We ran B2GP-PLYP-D3(BJ)//ωB97X-D3(BJ) on gaseous CF3CHO (name: trifluoroacetaldehyde) (remark: not checked against measurements) and found that its anion vertical detachment energy is 1.05 eV. We ran harmonic transition-state theory on optB88-vdW//rev-vdW-DF2 on the reaction BH3* → BH2* + H* on Rh(111) precovered with 23.8 B per nm² (1.01 nm² cell) (remark: the same calculation in rev-vdW-DF2 missed its lab check on clean surfaces' barriers; the surface itself rearranges; the layer rearranges into a lower form than its reference; an adsorbed state may be short-lived; the layer has a lower arrangement that the search missed; counts from the reactant's rearranged layer; the top may be too high, as its layer is in a higher form than the reactant's) and found that its log10 of the forward rate constant in s⁻¹ (200 °C) is 8.8, its log10 of the forward rate constant in s⁻¹ (300 °C) is 9.5, its log10 of the forward rate constant in s⁻¹ (400 °C) is 10.0 and its log10 of the backward rate constant in s⁻¹ (300 °C, per site at unit coverages) is 10.5. When the gas-phase dissociative electron attachment e⁻ + AsH2(SiMe3) → AsH(SiMe3)⁻ + H is calculated with PBE0-D3(BJ)//ωB97X-D3(BJ) (remark: not checked against measurements), the thermochemical threshold energy at 0 K is 1.54 eV. We ran r²SCAN-D4//ωB97X-D3(BJ) on OsH⁺ formation from gas-phase OsH$_{2}$ (e⁻ + OsH$_{2}$ → OsH⁺ + H + 2e⁻) (remark: not checked against measurements) and found that its thermochemical threshold energy at 0 K is 11.18 eV. We ran r²SCAN (VASP) on Mg on Ga's site at the coherent twin boundary on (111) in GaAs (space group F-43m) (a rotation twin, charge -1) (remark: not checked against measurements; uncertain by about 0.005 eV from the potential step across the fault) and found that its segregation energy (on the site nearest the fault plane, negative if bound, from the side of the polar fault on which the guest's energy is lower) is -0.024 eV. We ran HSE06 hybrid DFT on the (V$_\text{Ga}$ + Si$_\text{Ga}$) complex in hexagonal GaN (charge -1, spin 1/2, about C1 symmetry, nucleus: N with 3 Ga at 1.92 to 1.93 Å, with the most spin) and found that its isotropic ¹⁴N hyperfine coupling a is 37.4 MHz, its axial ¹⁴N hyperfine coupling b (A∥ = a + 2b) is 38.8 MHz, its quadrupole coupling eQVzz/h of ¹⁴N is 4.21 MHz, its field-gradient asymmetry η is 0.04, its net spin on the atom (in its Voronoi cell) is 0.856 electrons and its net s spin on the atom (in its PAW sphere) is 0.024 electrons. We ran HSE06 on r²SCAN+rVV10 geometries on AlN:Zn,Si (4.17 and 4.17 cat%, respectively), layered hexagonal structure with the layers fixed flat (σ = 0, single SQS configuration, Al$_{44}$Zn$_{2}$Si$_{2}$N$_{48}$) (remark: not checked against measurements) and found that its highest filled level relative to the wurtzite phase's (aligned at the anions) is 0.85 eV and its lowest empty level relative to the wurtzite phase's (aligned at the anions) is 0.22 eV. We ran PBE0-D3(BJ) on r²SCAN+rVV10 geometries on one Kr atom in BPSG with an atomic ratio B:P:Si = 3:2:14 (modeled as Si$_{28}$B$_{6}$P$_{4}$O$_{75}$) (in the ring of 7 Si, 1 B, 3 P and 11 O atoms forming one cell's bottleneck, centered 2.3 Å from the closest atom of the undeformed glass, with a closest contact of 2.76 Å between Kr and O) (remark: not checked against measurements; the glass is a bond-switching model) and found that its barrier to permeation (highest point of the easiest path through the glass, relative to the free gas) is 1.09 eV and its barrier to diffusion (highest point of the easiest path through the glass, relative to the lowest site) is 1.29 eV. When InNi$_{2}$Ti$_{2}$ (space group No. 136) (r2SCAN-optimized geometry) is calculated with LAK + Boltzmann transport with a constant mean free path (remark: the same calculation in r2SCAN missed its lab check; so anisotropic that a polycrystal's value can lie far from the mean), the apparent carrier density from the size of the mean Hall coefficient at 295 K is 1.33 ×10²² cm⁻³ and the Hall mobility at 295 K per nm of mean free path is 2.91 cm²/(V s). When aqueous [Sn(C3H4N2)(H2O)3]²⁺ (distorted seesaw, singlet, ligand bound by 1 ring N, protonated at ring N; ligand, in any protonation state: imidazole) is calculated with B3LYP-D4/C-PCM with no outer waters, the bond length from Sn to the ligand's ring N is 2.252 Å, the shortest bond length from Sn to water is 2.316 Å and the longest bond length from Sn to water is 2.469 Å. When cleavage through a sheet of As on N sites in the (10-10) plane of AlN (space group P63mc) (wurtzite structure, 1.62 As per nm² or 1 per 4 primitive cells of the plane, neutral cell, cut between atomic planes 1.79 Å apart, with Al and N outermost on both sides, with As in the crystal before cleaving) is calculated with r2SCAN meta-GGA, the Bader charge of As is -2.22 e, the shortest As-Al distance is 2.232 Å and the expansion normal to the sheet is 0.15 Å. We ran r2SCAN meta-GGA on Co substituting for Si at the Σ9 (221)[1-10] symmetric tilt grain boundary in fluorite CoSi2 (antisite on the Si sublattice, 2.3 Å from the boundary plane, areal density 1/1.27 nm⁻²) (remark: not checked against measurements; a lower, rearranged form isn't counted; the antisite atom relaxes over 1 Å off that site) and found that its segregation energy from a substitutional site in bulk CoSi2 (negative if bound) is 0.02 eV. When a C atom (bonded to O and 3 C; C-O 1.41 Å, C-C 1.53 to 1.56 Å) of gaseous bis(1-dimethylamino-2-methyl-2-propoxo)germanium (Ge(dmamp)2) (isolated molecule) is calculated with r²SCAN on r²SCAN+rVV10 geometries, the Bader charge of C (ground state) is 0.62 e and the Bader charge of C (with the core hole, counting its charge) is -0.48 e. When an O vacancy with added H and F near the interface of amorphous SiO2 on amorphous InGaZnO4 (model 2) (1.7 Å into the amorphous SiO2 from interface 1) is calculated with HSE06 hybrid DFT (remark: one site in one model; includes a wider rearrangement of the stack; the defect moves or rebonds away from this site; not checked against measurements), the binding energy (positive if bound) relative to a free H atom and a free F atom (charge +2 before and after) is 7.94 eV, the binding energy (positive if bound) relative to a free H atom and a free F atom (Fermi level at the VBM of amorphous InGaZnO4) is 7.94 eV and the binding energy (positive if bound) relative to a free H atom and a free F atom (Fermi level at mid-gap of amorphous InGaZnO4) is 7.94 eV. When the reaction RuCp2* → Ru(cyclo[CCHCHCHCH])(Cp)* + H* on Ru(0001) precovered with 3.8 NH per nm² (supercell area of 1.59 nm²) is calculated with rev-vdW-DF2 (remark: this method missed its lab check on clean surfaces' barriers; any barrier to entering the layer is left out), the energy of the transition state relative to the gas-phase reactant is -0.33 eV. We ran PBE0-D3(BJ) on r²SCAN+rVV10 geometries on the reaction Hf-O + H2O → Hf-OH + H-O of one molecule with one Hf-O bond in HfAl$_{2}$O$_{5}$ in the amorphous state (attack at the Hf of one HfO7 unit, on a typical 2 Å bond whose leaving O is linked to 1 Al and 2 Hf at 103° and 121° to it) (remark: barely checked against measurements; a learned potential made the glass; other bonds change too; probably about 0.2 eV too low, to judge by coupled cluster on molecules; the search is unsure in glasses with a metal; the attacked bond doesn't fully break) and found that its transition-state energy (relative to the free gas and the empty glass) is 1.17 eV and its activation barrier (from the molecule's lowest state beside the bond) is 1.01 eV.